Simulation summary

| formula | symmetry | case | method | remark | result |
|---|---|---|---|---|---|
| low-density amorphous structure of InGaZnO4 at 5.53 grams per cubic centimetre | - | Ga atom (bonded to 4 O; 3.01 Å from the defect) at interstitial H (charge -1; as a hydroxyl; nearest metals Zn at 2.5 Å, Ga at 2.6 Å, In at 2.7 Å, Zn at 2.8 Å and Ga at 3.0 Å) | LAK on r2SCAN geometries | such values missed their lab check; a learned potential made the glass; the structure isn't a minimum in HSE06; metals trap two of the electrons, and in HSE06 such forms are almost never as stable as charge +1; includes a lasting rearrangement of the glass; the sign means little, as η is near 1 | ⁷¹Ga quadrupole coupling constant (C_Q) -15.8 MHz |
| tetragonal (P4mm) PbTiO3(001) sandwiched between RuO2-terminated SrRuO3(001) electrodes under short-circuit conditions | - | 21 cation planes thick, ending in PbO, cubic perovskite SrRuO3 strained to fit the film, abrupt single-domain model | r2SCAN+rVV10 | the same calculation in HSE06 missed its lab check; carriers spilled into the film in r2SCAN+rVV10, so barriers and fields reflect a pinned band edge, not the interface | electron barrier height for polarization directed away from the interface 1.38 eV; electron barrier height for polarization directed toward the interface -0.03 eV; hole injection barrier at the electrode from which the polarization points away 0.62 eV; hole Schottky barrier height with polarization pointing toward the interface 2.03 eV |
| Si | - | Va_Si-mediated N_Si diffusion, path: the lowest for long-range travel, charge -1 | HSE06 | the same calculation in r2SCAN missed its lab check | migration volume ΔV_m = ∂E_m/∂P 7.2 Å3; dE_m/dε for in-plane biaxial strain, (001) plane (ε > 0 in tension, min. over orientations) -108 meV/%; highest slope of migration energy vs. tensile biaxial strain in the (001) plane among hop orientations -8 meV/%; minimum strain derivative of the migration barrier over orientations, uniaxial stress along [110] (tensile strain positive) -178 meV/%; largest (most positive) strain coefficient of the migration energy among orientations, under uniaxial tension along [110] 171 meV/% |
| SiCl adsorbed on Si-terminated Mo3Si(110) | - | - | rev-vdW-DF2 | this method missed its lab check | reaction energy to form it from the gases SiH4, HCl and H2 -1.50 eV |
| gaseous Ni(MeCp)H | - | name: hydrido(methylcyclopentadienyl)nickel | ωB97M-V//ωB97X-D3(BJ) | - | 2S+1 (ground state) 3 |
| hexagonal La2O3 | P-3m1 | Zn_La | HSE06 | this charge state isn't settled | shortest Zn–O bond length, q = +3 1.96 Å; off-center displacement of Zn (charge state +3) 0.51 Å; shortest Zn–O bond length, q = +2 1.96 Å; off-center displacement of Zn (charge state +2) 0.53 Å |
| S substituting for Si at the coincidence interface of B20 CoSi(001) with Ta-terminated WC-type TaN(0001) | - | one solute atom per 1.54 nm², matched at 8:21 surface cells, rotated by 0°, TaN strained by -0.5% and -1.5% | PBEsol | not checked against measurements; an idealized interface, with no sites tried inside the TaN; the interface was relaxed in a higher electronic state | min E_seg vs. substitutional solute in bulk CoSi (E_seg < 0: segregation favored) -1.77 eV |
| otherwise H-covered Si(110) | - | reaction SiCl3* + H* → SiCl2* + HCl(g) (elimination from an adsorbed fragment; the group's Cl leaves with the other site's H, and its Si atom bonds to that site) at two bonded surface atoms (Ge-SiCl3 and Ge-H), 1.25 nm² cell | HSE06-D3(BJ)//r2SCAN+rVV10 | its k-points omit Γ, so the gap may be too wide; the saddle may be that of another motion | theoretical band gap of the thin slab at the transition state (surface states included) 1.57 eV |
| wurtzite GaN | P63mc | vacancy of Ga next to a vacancy of N, charge +2, spin 1, about Cs symmetry, nucleus: N with 4 Ga at 1.94 to 1.95 Å, 3.0 Å from the atom with the most spin, mean of 2 alike | r2SCAN on HSE06 geometries | in a test radical the isotropic part was over 25% off the all-electron value | ¹⁴N Fermi contact hyperfine constant 2.20 MHz; ¹⁴N anisotropic hyperfine constant b (A∥ = a + 2b) 1.14 MHz |
| bare Mo(110) as against amorphous SiO2 with 4.1 × 10¹⁴ OH/cm² | - | initial uptake of tetrakis(dimethylamido)molybdenum after the inhibitor acetic acid (100 Pa; a full layer wherever it stays), precursor at 10 Pa | transition-state theory on optB88-vdW//r2SCAN+rVV10 (no better than guessing on published processes) | r2SCAN+rVV10 missed its lab check on sticking probabilities; first steps on ideal surfaces, not a film's selectivity; one patch of a glass that a learned potential made; the limits are for a further step that takes 1 s or no time; the slab has a lower form; this approach missed its lab check on selectivity; uptake on SiO2 is rough | lower limit of log_10[R_uptake(Mo(110))/R_uptake(SiO2)] at 150 °C -1.8; upper limit of log10 of the uptake rate on Mo(110) over that on SiO2 at 150 °C 10.3 |
| rutile TiO2 | P42/mnm | Ge on Ti's site | DD-RSH-CAM | a charge may not be stable | (2+/+) thermodynamic transition level above the valence band edge 0.62 eV; (2+/+) thermodynamic transition level below the conduction band edge 3.45 eV; (+/0) thermodynamic transition level above the valence band edge 0.83 eV; donor ionization energy (+/0) 3.24 eV |
| gaseous ReCl2 | - | name: rhenium dichloride | binary-encounter-Bethe (BEB) theory on Hartree-Fock orbitals with an ωB97M-V threshold | not checked against measurements; Hartree-Fock's electronic state may differ from DFT's | electron-impact TICS at 70 eV 11.3 Å²; electron-impact TICS at 100 eV 10.9 Å²; electron-impact TICS at 200 eV 8.50 Å²; electron-impact TICS at 500 eV 4.94 Å²; electron-impact TICS at 1000 eV 2.98 Å² |
| Dy-substituted anatase TiO2 with 2 Dy on the Ti sublattice and 1 vacancy on the O sublattice per 12 f.u. | - | lowest arrangement found, stress-free, space group P1, the ideal anatase cell's axes a ≤ b | PBEsol | not checked against measurements; the anatase cell is partly reconstructed; includes local shifts around the defects | mean Ti polar displacement along the a axis 0.044 Å; polar displacement parallel to b averaged over titanium sites 0.057 Å; mean Ti polar displacement ⟨u_c⟩ 0.108 Å |
| reaction Ta(CH3NCH2)(N(CH3)2)* → Ta(N(CH3)2)* + CH3NCH2* on N-terminated ε-TaN(10-11) | - | - | harmonic transition-state theory on optB88-vdW//rev-vdW-DF2 | the same calculation in rev-vdW-DF2 missed its lab check on barriers | decadic logarithm of the forward rate coefficient in s⁻¹ at 200 °C 4.8; decadic logarithm of the forward rate coefficient in s⁻¹ at 300 °C 6.3; decadic logarithm of the forward rate coefficient in s⁻¹ at 400 °C 7.3; log10 of the backward rate constant in site⁻¹ s⁻¹ at 300 °C and unit coverages 5.4 |
| amorphous Ta2O5 with 4.7 OH per nm² | - | MoO2Cl2 adsorbed on a full inhibitor layer of trimethoxy(propyl)silane (bound by Si(nPr)(OMe)3 + H* → SiC5H13O2* + CH4O; 1.6 per nm²), 1.27 nm² cell | transition-state theory on HSE06-D3(BJ)//r2SCAN+rVV10 | not checked against measurements; one patch of a glass that a learned potential made; the slab has a lower form; with estimated vibrations | Arrhenius parameter E_a of molecular desorption at 400 °C 1.04 eV; log10 of the first-order rate constant for molecular desorption in s⁻¹ at 250 °C 7.8; log10 of the first-order rate constant for molecular desorption in s⁻¹ at 400 °C 10.0; log10 of the first-order rate constant for molecular desorption in s⁻¹ at 550 °C 11.4 |
| O-deficient t-Hf0.75Zr0.25O2 (P42/nmc) with 4.69% of O sites vacant and uncompensated | - | stress-free, one quasi-random Hf24Zr8O61 cell | HSE06 | not checked against measurements | theoretical band-gap energy (counting any defect levels) 1.6 eV |
| amorphous multicomponent oxide with In, Ga and Zn cations in a mole ratio of 1:4:1 | - | O atom (bonded to 3 Ga; 2.63 Å from the defect) at an O vacancy holding one H (charge +1; as H on metal; the missing O was bonded to 3 Ga; nearest metals Ga at 1.8 Å, Ga at 2.0 Å, Ga at 2.1 Å, Ga at 2.8 Å and Ga at 3.4 Å) | r2SCAN | such values missed their lab check; a learned potential made the glass | nuclear quadrupole coupling constant C_Q of ¹⁷O 6.72 MHz; quadrupole asymmetry parameter η 0.32 |
| LiLaSn2 | Cmcm | r2SCAN structure, axes c < a < b | PBEsol | - | specific Sharvin conductance, (001) plane 0.291 ×10¹⁵ S/m²; specific Sharvin conductance, (100) plane 0.285 ×10¹⁵ S/m²; specific Sharvin conductance, (010) plane 0.127 ×10¹⁵ S/m²; specific Sharvin conductance, (110) plane 0.280 ×10¹⁵ S/m²; specific Sharvin conductance, (101) plane 0.266 ×10¹⁵ S/m²; specific Sharvin conductance, (011) plane 0.286 ×10¹⁵ S/m² |
| gas-phase reaction Al(EtCp)Cl2 → Al(EtCp)Cl + Cl | - | - | RPBE//PBE0-D3(BJ) | not checked against measurements | reaction enthalpy at 298 K 425.5 kJ mol⁻¹ |
| Al–Cl bond cleavage in Al(CH3CH(CH2)CH3)2Cl* to give Al(CH3CH(CH2)CH3)2* and Cl* on the Al-terminated (110) surface of Al3Ta | - | - | RPBE//rev-vdW-DF2 | this method puts whole depositions too far uphill; a pose with a barely broken bond is lower | ΔE_rxn (species adsorbed separately) 0.28 eV |
| Mo adatom on Hf(0001) | - | - | RPBE | the same calculation in r2SCAN+rVV10 missed its lab check on metal adatoms; functionals disagree on its spin; the slab's magnetism may be an artefact | energy change on adsorbing an isolated atom on the surface (negative if bound) -3.649 eV |
| TiSi | Pnma | Si_i | PBEsol | the same calculation in r2SCAN missed its lab check on diffusion in compounds | migration barrier along the a axis 0.68 eV; activation energy for diffusion along a (formation + migration), stoichiometric crystal at 300 °C 4.84 eV; E_m along b 1.61 eV; activation energy for diffusion along b (formation + migration), stoichiometric crystal at 300 °C 5.78 eV; migration energy along the c axis 1.61 eV; defect formation energy plus migration barrier along the c axis, stoichiometric crystal at 300 °C 5.78 eV |
| isolated system of one neutral sulfur atom and one neutral lutetium atom | - | lowest electronic state found, positive if the Lu end is positive | scalar-relativistic r2SCAN | - | electric dipole moment at an internuclear distance of 0.25 Å 0.19 D; electric dipole moment at an internuclear distance of 0.3 Å 2.77 D; electric dipole moment at an internuclear distance of 0.35 Å 0.71 D; electric dipole moment at an internuclear distance of 0.4 Å 1.15 D; electric dipole moment at an internuclear distance of 0.45 Å -1.12 D; electric dipole moment at an internuclear distance of 0.5 Å 2.04 D |
| surface reaction Rh(C2H5)F_ads → RhF_ads + C2H5_ads at the Al/Rh-terminated (110) surface of RhAl | - | - | harmonic transition-state theory on rev-vdW-DF2 | this method missed its lab check on barriers; further bonds break past the saddle | decadic logarithm of the forward rate coefficient in s⁻¹ at 200 °C 3.9; decadic logarithm of the forward rate coefficient in s⁻¹ at 300 °C 5.4; decadic logarithm of the forward rate coefficient in s⁻¹ at 400 °C 6.5; log10 of the backward rate constant in site⁻¹ s⁻¹ at 300 °C and unit coverages 10.7 |
| Cu2Al3 | P-3m1 | Va_Al, the 1a Al site | RPBE + defect scattering theory | not checked against measurements | average residual resistivity per at.% over crystal directions, dilute limit 9.84 μΩ cm per at.% |
| the gas-phase dissociative electron attachment e⁻ + TiClBr3 → TiClBr2 + Br⁻ | - | - | PBE0-D3(BJ)//ωB97X-D3(BJ) | not checked against measurements | thermochemical reaction threshold ΔE(0 K) -0.11 eV |
| beta-Ga2O3 | C2/m | interstitial C, net spin 1 μB at charge +1 and 0 μB at charge 0, in a metastable form at charge +1 | r2SCAN + one-dimensional multiphonon theory with HSE06 coupling | one charge is never the lowest (negative U); the host also self-traps holes; from an extrapolated curve; such values missed their lab check badly, and real capture can be far faster | direct multiphonon hole capture cross-section at room temperature, charge state 0 4.6e-18 cm² |
| reaction 5 Al(CH3CH(CH2)CH3)3(g) + TaF5(g) → Ta(s) + 5 Al(CH3CH(CH2)CH3)2F(g) + 5/2 CH3CH(CH3)CH3(g) + 5/2 CH3C(CH2)CH3(g) | - | - | optB88-vdW//rev-vdW-DF2 | this method missed its lab check, putting depositions too far uphill | electronic reaction energy ΔE_r -1.55 eV; reaction free energy at 200 °C with each gas at 1 bar -4.93 eV; reaction free energy at 300 °C with each gas at 1 bar -5.61 eV; reaction free energy at 400 °C with each gas at 1 bar -6.28 eV |
| an isolated pair of neutral K and Ir atoms | - | lowest electronic state found, relative to the separate atoms | scalar-relativistic Hartree-Fock | not checked against measurements | energy relative to the separated atoms at R = 0.3 Å 8397.7 eV; energy relative to the separated atoms at R = 0.35 Å 5632.6 eV; energy relative to the separated atoms at R = 0.4 Å 3886.8 eV; energy relative to the separated atoms at R = 0.45 Å 2737.9 eV; energy relative to the separated atoms at R = 0.5 Å 1976.8 eV; energy relative to the separated atoms at R = 0.6 Å 1103.1 eV |
| half-Heusler MgAgSb | - | r2SCAN structure | r2SCAN + Boltzmann transport with a constant mean free path | this method missed its lab check; without dispersion, so weakly bound layers or chains may lie too far apart; the mean Hall coefficient's sign depends on the scattering that is assumed; the bands' parts of the mean Hall coefficient nearly cancel, so unequal scattering could change even its sign | ordinary Hall coefficient for ω_cτ ≪ 1 at 295 K (R_H < 0 for electrons) 1.24 ×10⁻¹⁰ m³/C |
| gaseous BHI2 | - | name: diiodoborane | B2GP-PLYP-D3(BJ)//ωB97X-D3(BJ) | not checked against measurements | adiabatic ionization energy (rearranged cation) 9.35 eV; EA (vertical) 0.58 eV; adiabatic electron affinity EA_ad 0.93 eV; vertical detachment energy of the anion 1.64 eV |
| oxygen-deficient Mg-doped rutile TiO2 (1 Ti-site Mg and 1 O vacancy in 8 f.u.) | - | lowest arrangement found, (110) film clamped to the lattice of IrO2, space group Cm | HSE06 on r2SCAN+rVV10 geometries | not checked against measurements; for one orientation of the dopants | theoretical band-gap energy 3.8 eV |